Relaxed structures from a DFT study of the etch step *NH2 + *NH → *N + NH3(g) (NH3 forming from NH2 and a neighbouring NH; once the site has reacted with 3 HBr) on bare AlN(10-10)

They can include metastable forms, forms that only their symmetry keeps from distorting, and reference structures, such as a clean host or a free molecule. Many lattices were held, and may come from another functional. Learned potentials proposed many of the starting structures, and made any amorphous part.

A slab (48 Al, 3 Br, 3 H and 48 N atoms), relaxed in r2SCAN+rVV10 with the first 48 atoms held:
102
Lattice="10.556 0 0 -4.6852 8.7729 0 0 0 25" pbc="T T F"
N 8.3 0.931 6.001
N 0.482 2.393 6
N 3.22 3.856 6
N 5.958 5.318 6
N -1.861 6.78 6
N 0.877 8.242 6
Al 1.306 0.851 6.201
Al 4.044 2.313 6.201
Al 6.782 3.775 6.202
Al -1.037 5.237 6.201
Al 1.701 6.699 6.201
Al 4.439 8.161 6.201
Al 6.656 0.716 6.763
N 3.024 0.928 6.84
Al -1.162 2.178 6.763
N 5.762 2.39 6.84
Al 1.576 3.64 6.763
N -2.057 3.853 6.84
Al 4.313 5.102 6.763
N 0.681 5.315 6.84
Al -3.505 6.564 6.763
N 3.419 6.777 6.84
Al -0.767 8.026 6.763
N -4.399 8.239 6.84
N 6.92 0.221 8.64
N -0.898 1.683 8.64
N 1.84 3.146 8.64
N 4.577 4.608 8.64
N -3.241 6.07 8.64
N -0.503 7.532 8.64
Al -0.009 0.019 8.68
Al 2.728 1.482 8.68
Al 5.466 2.944 8.681
Al -2.352 4.406 8.681
Al 0.386 5.868 8.68
Al 3.124 7.33 8.68
Al 5.277 0.003 9.512
N 1.644 0.218 9.535
Al 8.015 1.465 9.512
N 4.381 1.68 9.535
Al 0.197 2.927 9.512
N 7.119 3.143 9.536
Al 2.934 4.389 9.512
N -0.699 4.605 9.535
Al 5.673 5.851 9.512
N 2.039 6.067 9.535
Al -2.146 7.314 9.512
N 4.777 7.529 9.535
Al 1.366 0.747 11.336
N 8.292 0.939 11.308
Al 4.099 2.198 11.342
N 0.487 2.415 11.307
Al 6.808 3.664 11.322
N 3.209 3.865 11.332
Al -0.983 5.129 11.318
N 5.936 5.349 11.344
Al 1.775 6.605 11.323
N -1.876 6.804 11.322
Al 4.512 8.041 11.34
N 0.854 8.277 11.346
Al -1.176 2.212 12.145
N 8.47 3.862 12.135
N 0.684 5.328 12.133
Al 6.664 0.751 12.213
N 5.73 2.401 12.231
Al 1.559 3.668 12.213
Al 4.273 5.134 12.226
Al -3.502 6.599 12.236
N 3.408 6.816 12.208
Al -0.809 8.042 12.222
N -4.386 8.275 12.23
N 2.998 0.964 12.277
N -0.887 1.733 13.922
Al 8.127 4.271 13.934
Al 0.536 5.829 13.92
Al 10.479 0.026 14.018
Al 2.698 1.56 14.046
N 4.558 4.577 14.049
N 7.343 6.014 14.04
N -0.491 7.467 13.999
N 6.973 0.232 14.067
Al 5.504 2.943 14.061
N 1.772 3.199 14.083
Al 3.167 7.307 14.084
N -0.789 4.762 14.71
Al 5.627 5.95 14.695
Al 0.597 8.731 14.687
Al 8.053 1.584 14.828
N 7.114 3.096 14.841
N 2.045 6.11 14.821
N 4.817 7.52 14.829
N 4.401 1.583 14.881
Al 0.021 3.111 14.854
N 1.509 0.457 15.005
Al 2.872 4.519 14.964
Al -1.66 6.406 15.02
H -2.754 8.43 15.475
H 1.155 0.964 15.827
H 4.265 1.915 15.846
Br -0.798 2.133 16.949
Br 3.223 3.772 17.151
Br -1.797 7.107 17.201

A slab (48 Al, 3 Br, 3 H and 48 N atoms), relaxed in r2SCAN+rVV10 with the first 48 atoms held:
102
Lattice="10.556 0 0 -4.6852 8.7729 0 0 0 25" pbc="T T F"
N 8.3 0.931 6.001
N 0.482 2.393 6
N 3.22 3.856 6
N 5.958 5.318 6
N -1.861 6.78 6
N 0.877 8.242 6
Al 1.306 0.851 6.201
Al 4.044 2.313 6.201
Al 6.782 3.775 6.202
Al -1.037 5.237 6.201
Al 1.701 6.699 6.201
Al 4.439 8.161 6.201
Al 6.656 0.716 6.763
N 3.024 0.928 6.84
Al -1.162 2.178 6.763
N 5.762 2.39 6.84
Al 1.576 3.64 6.763
N -2.057 3.853 6.84
Al 4.313 5.102 6.763
N 0.681 5.315 6.84
Al -3.505 6.564 6.763
N 3.419 6.777 6.84
Al -0.767 8.026 6.763
N -4.399 8.239 6.84
N 6.92 0.221 8.64
N -0.898 1.683 8.64
N 1.84 3.146 8.64
N 4.577 4.608 8.64
N -3.241 6.07 8.64
N -0.503 7.532 8.64
Al -0.009 0.019 8.68
Al 2.728 1.482 8.68
Al 5.466 2.944 8.681
Al -2.352 4.406 8.681
Al 0.386 5.868 8.68
Al 3.124 7.33 8.68
Al 5.277 0.003 9.512
N 1.644 0.218 9.535
Al 8.015 1.465 9.512
N 4.381 1.68 9.535
Al 0.197 2.927 9.512
N 7.119 3.143 9.536
Al 2.934 4.389 9.512
N -0.699 4.605 9.535
Al 5.673 5.851 9.512
N 2.039 6.067 9.535
Al -2.146 7.314 9.512
N 4.777 7.529 9.535
Al 1.358 0.741 11.338
N 8.296 0.944 11.327
Al 4.1 2.184 11.342
N 0.461 2.4 11.315
Al 6.821 3.659 11.321
N 3.212 3.865 11.316
Al -0.976 5.131 11.32
N 5.949 5.357 11.335
Al 1.775 6.613 11.322
N -1.868 6.808 11.323
Al 4.501 8.053 11.34
N 0.858 8.274 11.34
N 8.487 3.855 12.129
N 0.691 5.343 12.144
Al 6.649 0.763 12.216
N 2.984 0.94 12.238
Al 9.374 2.203 12.22
N 5.735 2.419 12.201
Al 1.548 3.664 12.163
Al 4.29 5.124 12.189
Al -3.492 6.609 12.217
N 3.425 6.808 12.23
Al -0.798 8.044 12.244
N -4.417 8.279 12.274
Al 8.155 4.26 13.916
Al 0.534 5.851 13.945
Al 10.496 0.088 14.044
N 6.944 0.217 14.028
Al 2.757 1.535 14.034
N 1.784 3.164 13.969
N 4.568 4.579 14.031
N -3.191 6.024 13.987
N -0.922 1.76 14.086
Al 5.47 2.893 14.072
Al 3.101 7.305 14.061
N -0.468 7.482 14.054
Al 5.222 0.105 14.705
Al 2.855 4.453 14.724
N -0.786 4.771 14.705
Al 5.719 5.832 14.686
N 4.368 1.654 14.832
N 7.081 3.163 14.817
N 2.086 6.037 14.847
Al 0.109 3.161 14.906
N 4.844 7.457 14.881
N 1.518 0.453 15
Al 7.923 1.578 14.963
Al -1.669 6.403 15.022
H -2.748 8.427 15.474
H 1.28 1.032 15.821
H 4.636 7.753 15.845
Br 8.131 0.755 17.136
Br 0.932 3.022 17.097
Br -2.245 6.871 17.194

A slab (48 Al, 3 Br, 3 H and 48 N atoms), relaxed in r2SCAN+rVV10 with the first 48 atoms held:
102
Lattice="10.556 0 0 -4.6852 8.7729 0 0 0 25" pbc="T T F"
N 8.3 0.931 6.001
N 0.482 2.393 6
N 3.22 3.856 6
N 5.958 5.318 6
N -1.861 6.78 6
N 0.877 8.242 6
Al 1.306 0.851 6.201
Al 4.044 2.313 6.201
Al 6.782 3.775 6.202
Al -1.037 5.237 6.201
Al 1.701 6.699 6.201
Al 4.439 8.161 6.201
Al 6.656 0.716 6.763
N 3.024 0.928 6.84
Al -1.162 2.178 6.763
N 5.762 2.39 6.84
Al 1.576 3.64 6.763
N -2.057 3.853 6.84
Al 4.313 5.102 6.763
N 0.681 5.315 6.84
Al -3.505 6.564 6.763
N 3.419 6.777 6.84
Al -0.767 8.026 6.763
N -4.399 8.239 6.84
N 6.92 0.221 8.64
N -0.898 1.683 8.64
N 1.84 3.146 8.64
N 4.577 4.608 8.64
N -3.241 6.07 8.64
N -0.503 7.532 8.64
Al -0.009 0.019 8.68
Al 2.728 1.482 8.68
Al 5.466 2.944 8.681
Al -2.352 4.406 8.681
Al 0.386 5.868 8.68
Al 3.124 7.33 8.68
Al 5.277 0.003 9.512
N 1.644 0.218 9.535
Al 8.015 1.465 9.512
N 4.381 1.68 9.535
Al 0.197 2.927 9.512
N 7.119 3.143 9.536
Al 2.934 4.389 9.512
N -0.699 4.605 9.535
Al 5.673 5.851 9.512
N 2.039 6.067 9.535
Al -2.146 7.314 9.512
N 4.777 7.529 9.535
Al 1.365 0.739 11.34
N 8.3 0.947 11.326
Al 4.097 2.193 11.342
N 0.483 2.413 11.326
Al 6.816 3.666 11.317
N 3.206 3.866 11.311
Al -0.976 5.137 11.326
N 5.956 5.358 11.32
Al 1.77 6.6 11.321
N -1.886 6.804 11.339
Al 4.51 8.05 11.333
N 0.846 8.262 11.337
N 8.478 3.867 12.145
Al 6.635 0.749 12.178
Al -1.167 2.223 12.177
N 5.746 2.404 12.192
Al 1.574 3.67 12.222
Al 4.298 5.131 12.171
N 0.692 5.331 12.151
N 3.42 6.818 12.206
Al -0.815 8.046 12.243
N 2.98 0.958 12.254
Al -3.512 6.586 12.269
N -4.409 8.269 12.262
Al 8.133 4.302 13.935
N 4.586 4.59 13.918
Al 10.525 0.055 14.022
N 6.943 0.193 14.034
N -0.887 1.741 14.025
Al 0.542 5.841 13.951
Al 3.114 7.279 14.032
N -0.474 7.473 14.029
Al 2.759 1.564 14.063
Al 5.451 2.916 14.052
N 1.809 3.21 14.091
N 7.306 6.026 14.083
Al 7.942 1.607 14.645
Al 5.197 0.09 14.682
N -0.793 4.778 14.714
N 4.386 1.652 14.83
N 7.095 3.126 14.808
N 2.083 6.059 14.845
Al 0.083 3.161 14.924
Al 2.977 4.511 14.852
Al 5.639 5.772 14.894
N 4.817 7.507 14.867
N 1.527 0.451 14.997
Al -1.668 6.422 15.037
H -2.717 8.442 15.48
H 1.233 1.009 15.815
H 4.631 7.728 15.849
Br 4.669 4.922 16.957
Br 0.174 2.58 17.177
Br -1.944 7.036 17.228

A slab (48 Al, 3 Br, 3 H and 48 N atoms), relaxed in r2SCAN+rVV10 with the first 48 atoms held:
102
Lattice="10.556 0 0 -4.6852 8.7729 0 0 0 25" pbc="T T F"
N 8.3 0.931 6.001
N 0.482 2.393 6
N 3.22 3.856 6
N 5.958 5.318 6
N -1.861 6.78 6
N 0.877 8.242 6
Al 1.306 0.851 6.201
Al 4.044 2.313 6.201
Al 6.782 3.775 6.202
Al -1.037 5.237 6.201
Al 1.701 6.699 6.201
Al 4.439 8.161 6.201
Al 6.656 0.716 6.763
N 3.024 0.928 6.84
Al -1.162 2.178 6.763
N 5.762 2.39 6.84
Al 1.576 3.64 6.763
N -2.057 3.853 6.84
Al 4.313 5.102 6.763
N 0.681 5.315 6.84
Al -3.505 6.564 6.763
N 3.419 6.777 6.84
Al -0.767 8.026 6.763
N -4.399 8.239 6.84
N 6.92 0.221 8.64
N -0.898 1.683 8.64
N 1.84 3.146 8.64
N 4.577 4.608 8.64
N -3.241 6.07 8.64
N -0.503 7.532 8.64
Al -0.009 0.019 8.68
Al 2.728 1.482 8.68
Al 5.466 2.944 8.681
Al -2.352 4.406 8.681
Al 0.386 5.868 8.68
Al 3.124 7.33 8.68
Al 5.277 0.003 9.512
N 1.644 0.218 9.535
Al 8.015 1.465 9.512
N 4.381 1.68 9.535
Al 0.197 2.927 9.512
N 7.119 3.143 9.536
Al 2.934 4.389 9.512
N -0.699 4.605 9.535
Al 5.673 5.851 9.512
N 2.039 6.067 9.535
Al -2.146 7.314 9.512
N 4.777 7.529 9.535
Al 1.358 0.747 11.327
N 8.306 0.945 11.33
Al 4.12 2.208 11.318
N 0.483 2.42 11.326
Al 6.813 3.665 11.326
N 3.206 3.861 11.314
Al -0.99 5.131 11.326
N 5.953 5.357 11.327
Al 1.774 6.605 11.321
N -1.894 6.799 11.341
Al 4.513 8.039 11.346
N 0.84 8.265 11.334
N 0.679 5.338 12.14
Al 6.641 0.742 12.186
N 2.989 0.957 12.229
Al -1.165 2.22 12.188
N 5.744 2.399 12.21
Al 1.561 3.693 12.202
N 8.471 3.86 12.157
Al 4.292 5.135 12.191
N 3.409 6.811 12.195
Al -0.813 8.028 12.236
Al 7.039 6.58 12.293
N -4.376 8.284 12.254
Al 2.89 1.724 13.901
N 4.582 4.561 13.933
Al 0.529 5.844 13.936
Al 10.461 0.001 14.021
N 6.93 0.18 14.016
N -0.848 1.732 14.035
Al 8.116 4.275 13.959
N -0.508 7.47 14.028
Al 5.481 2.911 14.098
N 1.814 3.195 14.088
N 7.292 6.004 14.118
Al 3.16 7.284 14.076
Al 5.214 0.049 14.675
Al 7.983 1.529 14.678
N -0.793 4.764 14.696
N 7.132 3.054 14.835
N 2.062 6.057 14.817
N 4.804 7.52 14.831
N 4.376 1.608 14.853
Al 0.086 3.164 14.917
Al 2.985 4.535 14.917
Al 5.555 5.868 14.883
Al -1.674 6.394 15.049
N 1.371 0.263 15.421
H 2.391 0.19 15.539
H -3.628 8.219 15.965
H 1.107 1.05 16.056
Br 4.49 4.788 16.944
Br 0.314 2.742 17.198
Br -1.773 6.936 17.283

A slab (48 Al, 3 Br and 47 N atoms), relaxed in r2SCAN+rVV10 with the first 48 atoms held:
98
Lattice="10.556 0 0 -4.6852 8.7729 0 0 0 25" pbc="T T F"
N 8.3 0.931 6.001
N 0.482 2.393 6
N 3.22 3.856 6
N 5.958 5.318 6
N -1.861 6.78 6
N 0.877 8.242 6
Al 1.306 0.851 6.201
Al 4.044 2.313 6.201
Al 6.782 3.775 6.202
Al -1.037 5.237 6.201
Al 1.701 6.699 6.201
Al 4.439 8.161 6.201
Al 6.656 0.716 6.763
N 3.024 0.928 6.84
Al -1.162 2.178 6.763
N 5.762 2.39 6.84
Al 1.576 3.64 6.763
N -2.057 3.853 6.84
Al 4.313 5.102 6.763
N 0.681 5.315 6.84
Al -3.505 6.564 6.763
N 3.419 6.777 6.84
Al -0.767 8.026 6.763
N -4.399 8.239 6.84
N 6.92 0.221 8.64
N -0.898 1.683 8.64
N 1.84 3.146 8.64
N 4.577 4.608 8.64
N -3.241 6.07 8.64
N -0.503 7.532 8.64
Al -0.009 0.019 8.68
Al 2.728 1.482 8.68
Al 5.466 2.944 8.681
Al -2.352 4.406 8.681
Al 0.386 5.868 8.68
Al 3.124 7.33 8.68
Al 5.277 0.003 9.512
N 1.644 0.218 9.535
Al 8.015 1.465 9.512
N 4.381 1.68 9.535
Al 0.197 2.927 9.512
N 7.119 3.143 9.536
Al 2.934 4.389 9.512
N -0.699 4.605 9.535
Al 5.673 5.851 9.512
N 2.039 6.067 9.535
Al -2.146 7.314 9.512
N 4.777 7.529 9.535
Al 1.363 0.751 11.332
N 8.305 0.945 11.33
Al 4.122 2.209 11.326
N 0.485 2.418 11.324
Al 6.818 3.668 11.329
N 3.207 3.862 11.316
Al -0.985 5.135 11.328
N 5.949 5.355 11.319
Al 1.766 6.599 11.328
N -1.892 6.804 11.336
Al 4.492 8.032 11.325
N 0.845 8.267 11.33
Al 6.64 0.742 12.196
Al -1.168 2.234 12.174
N 5.751 2.403 12.208
Al 1.565 3.686 12.214
N 8.478 3.87 12.167
Al 4.294 5.134 12.197
N 0.676 5.329 12.158
N 3.403 6.81 12.199
Al -0.804 8.029 12.234
N -4.387 8.274 12.235
N 2.986 0.957 12.254
Al 7.04 6.567 12.28
Al 2.917 1.732 13.943
N 4.594 4.573 13.938
Al 5.595 8.747 13.921
N 6.932 0.18 14.03
N -0.853 1.727 14.014
Al 8.14 4.29 13.981
Al 0.52 5.831 13.967
N -0.477 7.466 14.001
Al 5.5 2.928 14.094
N 1.819 3.192 14.094
N 7.289 5.996 14.079
Al 3.135 7.269 14.087
Al 5.202 0.055 14.69
Al 7.977 1.535 14.708
N 7.147 3.067 14.84
N -0.797 4.779 14.781
N 2.062 6.038 14.837
N 4.787 7.508 14.845
N 4.415 1.634 14.857
Al 3.004 4.527 14.933
Al 5.581 5.876 14.902
Al 0.103 3.133 14.968
Al -1.719 6.487 15.023
Br 4.529 4.8 16.944
Br -2.213 7.627 16.932
Br 0.399 2.294 17.076

A slab (48 Al, 3 Br and 47 N atoms), relaxed in r2SCAN+rVV10 with the first 48 atoms held:
98
Lattice="10.556 0 0 -4.6852 8.7729 0 0 0 25" pbc="T T F"
N 8.3 0.931 6.001
N 0.482 2.393 6
N 3.22 3.856 6
N 5.958 5.318 6
N -1.861 6.78 6
N 0.877 8.242 6
Al 1.306 0.851 6.201
Al 4.044 2.313 6.201
Al 6.782 3.775 6.202
Al -1.037 5.237 6.201
Al 1.701 6.699 6.201
Al 4.439 8.161 6.201
Al 6.656 0.716 6.763
N 3.024 0.928 6.84
Al -1.162 2.178 6.763
N 5.762 2.39 6.84
Al 1.576 3.64 6.763
N -2.057 3.852 6.84
Al 4.313 5.102 6.763
N 0.681 5.315 6.84
Al -3.505 6.564 6.763
N 3.419 6.777 6.84
Al -0.767 8.026 6.763
N -4.399 8.239 6.84
N 6.92 0.221 8.64
N -0.898 1.683 8.64
N 1.84 3.146 8.64
N 4.577 4.608 8.64
N -3.241 6.07 8.64
N -0.503 7.532 8.64
Al -0.01 0.019 8.68
Al 2.728 1.482 8.68
Al 5.466 2.944 8.681
Al -2.352 4.406 8.681
Al 0.386 5.868 8.68
Al 3.124 7.33 8.68
Al 5.277 0.003 9.512
N 1.644 0.218 9.535
Al 8.015 1.465 9.512
N 4.381 1.68 9.535
Al 0.197 2.927 9.512
N 7.119 3.143 9.536
Al 2.934 4.389 9.512
N -0.699 4.605 9.535
Al 5.673 5.851 9.512
N 2.038 6.067 9.535
Al -2.146 7.314 9.512
N 4.776 7.529 9.535
Al 1.362 0.751 11.34
N 8.314 0.95 11.326
Al 4.11 2.206 11.34
N 0.486 2.419 11.327
Al 6.821 3.664 11.323
N 3.2 3.859 11.314
Al -0.981 5.127 11.331
N 5.945 5.349 11.311
Al 1.767 6.593 11.322
N -1.891 6.801 11.345
Al 4.501 8.04 11.338
N 0.85 8.267 11.323
Al 6.651 0.75 12.175
Al -1.155 2.219 12.191
N 5.754 2.403 12.197
Al 1.572 3.668 12.232
N 8.482 3.86 12.168
Al 4.285 5.131 12.182
N 0.682 5.321 12.162
Al 7.012 6.581 12.247
N 3.401 6.805 12.186
Al -0.803 8.059 12.202
N 2.98 0.965 12.272
N -4.392 8.283 12.253
N 4.576 4.563 13.92
N 6.957 0.185 13.996
Al 2.845 1.632 14.044
N -0.833 1.737 14.046
Al 8.11 4.273 13.97
Al 0.545 5.847 13.956
N 7.236 5.968 14.046
N -0.429 7.498 13.976
Al 5.707 8.749 14.015
Al 5.494 2.927 14.074
N 1.803 3.182 14.125
Al 3.137 7.27 14.063
Al 5.247 0.105 14.639
Al 7.994 1.53 14.694
N 4.432 1.653 14.844
N 7.141 3.052 14.838
N -0.84 4.858 14.751
N 2.07 6.04 14.839
Al -1.756 6.543 14.785
N 4.76 7.505 14.828
Al 2.987 4.51 14.91
Al 5.521 5.87 14.869
Al 0.074 3.183 14.977
Br -2.91 8.757 15.691
Br 4.533 4.794 16.939
Br 0.156 2.731 17.224

A slab (48 Al, 3 Br and 47 N atoms), relaxed in r2SCAN+rVV10 with the first 48 atoms held:
98
Lattice="10.556 0 0 -4.6852 8.7729 0 0 0 25" pbc="T T F"
N 8.3 0.931 6.001
N 0.482 2.393 6
N 3.22 3.856 6
N 5.958 5.318 6
N -1.861 6.78 6
N 0.877 8.242 6
Al 1.306 0.851 6.201
Al 4.044 2.313 6.201
Al 6.782 3.775 6.202
Al -1.037 5.237 6.201
Al 1.701 6.699 6.201
Al 4.439 8.161 6.201
Al 6.656 0.716 6.763
N 3.024 0.928 6.84
Al -1.162 2.178 6.763
N 5.762 2.39 6.84
Al 1.576 3.64 6.763
N -2.057 3.853 6.84
Al 4.313 5.102 6.763
N 0.681 5.315 6.84
Al -3.505 6.564 6.763
N 3.419 6.777 6.84
Al -0.767 8.026 6.763
N -4.399 8.239 6.84
N 6.92 0.221 8.64
N -0.898 1.683 8.64
N 1.84 3.146 8.64
N 4.577 4.608 8.64
N -3.241 6.07 8.64
N -0.503 7.532 8.64
Al -0.009 0.019 8.68
Al 2.728 1.482 8.68
Al 5.466 2.944 8.681
Al -2.352 4.406 8.681
Al 0.386 5.868 8.68
Al 3.124 7.33 8.68
Al 5.277 0.003 9.512
N 1.644 0.218 9.535
Al 8.015 1.465 9.512
N 4.381 1.68 9.535
Al 0.197 2.927 9.512
N 7.119 3.143 9.536
Al 2.934 4.389 9.512
N -0.699 4.605 9.535
Al 5.673 5.851 9.512
N 2.039 6.067 9.535
Al -2.146 7.314 9.512
N 4.777 7.529 9.535
Al 1.356 0.742 11.335
N 8.287 0.944 11.344
Al 4.116 2.194 11.341
N 0.463 2.4 11.312
Al 6.825 3.66 11.33
N 3.214 3.861 11.33
Al -0.982 5.132 11.323
N 5.956 5.36 11.344
Al 1.771 6.602 11.317
N -1.877 6.806 11.316
Al 4.496 8.044 11.343
N 0.863 8.27 11.312
N 0.693 5.311 12.125
Al 6.624 0.731 12.233
N 2.982 0.956 12.236
Al -1.179 2.22 12.194
N 5.752 2.409 12.213
Al 1.547 3.648 12.18
N 8.479 3.871 12.167
Al 4.293 5.136 12.192
Al -3.486 6.609 12.247
N 3.403 6.807 12.212
Al -0.788 8.057 12.195
N -4.401 8.282 12.262
Al 0.532 5.849 13.908
N -0.427 7.486 13.902
Al 10.373 0.004 14.023
Al 2.843 1.582 14.01
N -0.888 1.741 14.046
N 1.771 3.127 14.036
Al 8.15 4.31 13.976
N 4.608 4.565 14.022
N 6.899 0.182 14.089
Al 5.501 2.884 14.091
N -3.202 6.036 14.071
Al 3.113 7.286 14.1
Al 7.946 1.559 14.714
Al 2.893 4.45 14.679
N -0.793 4.821 14.727
Al 5.627 5.958 14.666
N 4.408 1.656 14.842
N 2.079 5.989 14.809
N 4.761 7.49 14.85
Al 5.159 0.016 14.872
N 7.133 3.111 14.855
Al 0.064 3.167 14.961
Al -1.608 6.563 14.976
Br 1.651 0.136 15.589
Br -0.275 7.515 16.959
Br 0.15 2.802 17.231

A slab (48 Al, 3 Br and 47 N atoms), relaxed in r2SCAN+rVV10 with the first 48 atoms held:
98
Lattice="10.556 0 0 -4.6852 8.7729 0 0 0 25" pbc="T T F"
N 8.3 0.931 6.001
N 0.482 2.393 6
N 3.22 3.856 6
N 5.958 5.318 6
N -1.861 6.78 6
N 0.877 8.242 6
Al 1.306 0.851 6.201
Al 4.044 2.313 6.201
Al 6.782 3.775 6.202
Al -1.037 5.237 6.201
Al 1.701 6.699 6.201
Al 4.439 8.161 6.201
Al 6.656 0.716 6.763
N 3.024 0.928 6.84
Al -1.162 2.178 6.763
N 5.762 2.39 6.84
Al 1.576 3.64 6.763
N -2.057 3.853 6.84
Al 4.313 5.102 6.763
N 0.681 5.315 6.84
Al -3.505 6.564 6.763
N 3.419 6.777 6.84
Al -0.767 8.026 6.763
N -4.399 8.239 6.84
N 6.92 0.221 8.64
N -0.898 1.683 8.64
N 1.84 3.146 8.64
N 4.577 4.608 8.64
N -3.241 6.07 8.64
N -0.503 7.532 8.64
Al -0.009 0.019 8.68
Al 2.728 1.482 8.68
Al 5.466 2.944 8.681
Al -2.352 4.406 8.681
Al 0.386 5.868 8.68
Al 3.124 7.33 8.68
Al 5.277 0.003 9.512
N 1.644 0.218 9.535
Al 8.015 1.465 9.512
N 4.381 1.68 9.535
Al 0.197 2.927 9.512
N 7.119 3.143 9.536
Al 2.934 4.389 9.512
N -0.699 4.605 9.535
Al 5.673 5.851 9.512
N 2.039 6.067 9.535
Al -2.146 7.314 9.512
N 4.777 7.529 9.535
Al 1.358 0.743 11.334
Al 4.119 2.196 11.336
N 0.461 2.399 11.306
Al 6.822 3.663 11.336
N 3.225 3.864 11.312
Al -0.988 5.13 11.32
Al 1.773 6.603 11.315
N -1.887 6.801 11.316
Al 4.499 8.04 11.346
N 0.864 8.271 11.312
N 8.293 0.947 11.356
N 5.947 5.359 11.361
Al 1.561 3.661 12.145
N 0.685 5.315 12.111
Al 6.62 0.735 12.231
N 2.99 0.946 12.219
Al -1.169 2.224 12.202
N 5.748 2.415 12.223
N 8.479 3.867 12.178
Al 4.278 5.123 12.227
N 3.406 6.804 12.207
Al -0.791 8.05 12.188
Al -3.49 6.606 12.259
N -4.4 8.287 12.271
N 1.797 3.131 13.933
Al 0.533 5.853 13.892
N -0.447 7.476 13.899
Al 10.379 -0.001 14.035
Al 2.851 1.592 13.978
Al 8.151 4.297 13.99
N 6.899 0.176 14.078
N -0.868 1.754 14.102
Al 5.483 2.888 14.112
N 4.565 4.554 14.078
N -3.206 6.026 14.093
Al 3.112 7.274 14.086
Al 7.936 1.554 14.698
N -0.784 4.798 14.743
Al 5.611 5.946 14.681
N 4.403 1.633 14.839
Al 2.833 4.418 14.822
N 2.066 6.004 14.787
Al 5.157 0 14.853
N 7.127 3.103 14.872
Al 0.164 3.198 14.896
N 4.756 7.488 14.851
Al -1.605 6.546 14.989
Br 1.629 0.176 15.599
Br 1.377 3.421 16.986
Br -0.339 7.477 16.967

A slab (48 Al, 3 Br and 47 N atoms), relaxed in r2SCAN+rVV10 with the first 48 atoms held:
98
Lattice="10.556 0 0 -4.6852 8.7729 0 0 0 25" pbc="T T F"
N 8.3 0.931 6.001
N 0.482 2.393 6
N 3.22 3.856 6
N 5.958 5.318 6
N -1.861 6.78 6
N 0.877 8.242 6
Al 1.306 0.851 6.201
Al 4.044 2.313 6.201
Al 6.782 3.775 6.202
Al -1.037 5.237 6.201
Al 1.701 6.699 6.201
Al 4.439 8.161 6.201
Al 6.656 0.716 6.763
N 3.024 0.928 6.84
Al -1.162 2.178 6.763
N 5.762 2.39 6.84
Al 1.576 3.64 6.763
N -2.057 3.853 6.84
Al 4.313 5.102 6.763
N 0.681 5.315 6.84
Al -3.505 6.564 6.763
N 3.419 6.777 6.84
Al -0.767 8.026 6.763
N -4.399 8.239 6.84
N 6.92 0.221 8.64
N -0.898 1.683 8.64
N 1.84 3.146 8.64
N 4.577 4.608 8.64
N -3.241 6.07 8.64
N -0.503 7.532 8.64
Al -0.009 0.019 8.68
Al 2.728 1.482 8.68
Al 5.466 2.944 8.681
Al -2.352 4.406 8.681
Al 0.386 5.868 8.68
Al 3.124 7.33 8.68
Al 5.277 0.003 9.512
N 1.644 0.218 9.535
Al 8.015 1.465 9.512
N 4.381 1.68 9.535
Al 0.197 2.927 9.512
N 7.119 3.143 9.536
Al 2.934 4.389 9.512
N -0.699 4.605 9.535
Al 5.673 5.851 9.512
N 2.039 6.067 9.535
Al -2.146 7.314 9.512
N 4.777 7.529 9.535
Al 1.362 0.751 11.331
N 8.304 0.945 11.33
Al 4.122 2.208 11.326
N 0.485 2.418 11.324
Al 6.818 3.668 11.329
N 3.207 3.862 11.317
Al -0.985 5.135 11.328
N 5.949 5.355 11.32
Al 1.766 6.599 11.328
N -1.892 6.804 11.336
Al 4.491 8.032 11.324
N 0.844 8.267 11.33
Al 6.64 0.742 12.197
Al -1.169 2.234 12.173
N 5.751 2.403 12.209
Al 1.565 3.686 12.213
N 8.478 3.871 12.166
Al 4.294 5.134 12.198
N 0.677 5.329 12.157
N 3.403 6.81 12.2
Al -0.804 8.029 12.235
N -4.387 8.272 12.234
N 2.986 0.957 12.253
Al 7.041 6.566 12.282
Al 2.919 1.733 13.942
N 4.595 4.573 13.939
Al 5.593 8.747 13.918
N 6.932 0.179 14.032
N -0.855 1.726 14.01
Al 8.141 4.29 13.981
Al 0.522 5.829 13.966
N -0.478 7.464 14.001
Al 5.5 2.927 14.095
N 1.82 3.191 14.094
N 7.292 5.997 14.083
Al 3.135 7.269 14.089
Al 5.202 0.052 14.692
Al 7.977 1.535 14.708
N 7.147 3.067 14.841
N -0.794 4.774 14.78
N 2.062 6.038 14.839
N 4.789 7.508 14.845
N 4.415 1.633 14.856
Al 3.005 4.527 14.935
Al 5.583 5.875 14.903
Al 0.103 3.128 14.965
Al -1.713 6.482 15.028
Br 4.529 4.801 16.947
Br -2.153 7.58 16.97
Br 0.391 2.269 17.067
